Within PBEsol, AgAuC2N2S2 (Pmn21) is found to have a mean shortest distance from Au to any other atom of 2.040 Å.